DFT results

r2SCAN meta-GGA predicts that Sn_Ga at the Ga core of the vacancy-type Frank partial dislocation in GaAs (F-43m) (Burgers vector 1/3⟨111⟩, line along ⟨110⟩, fault plane (111), lowest core structure found, one defect per 16.0 Å of line) (remark: this method missed its lab check in Si; includes the potential of a charged line, which depends on the cell) has an Eb to the dislocation (Eb > 0 attractive), EF − E_VBM = 0.09 eV of 0.40 eV and an Eb to the dislocation (Eb > 0 attractive), EF − E_VBM = 0.85 eV of 0.77 eV.
optB88-vdW//rev-vdW-DF2 predicts that the bond scission of adsorbed SiF3 that gives SiF2* and F* on rhodium (100) (remark: not checked against measurements) has a reaction energy relative to isolated adsorbed species, without coadsorbate interactions of 0.73 eV.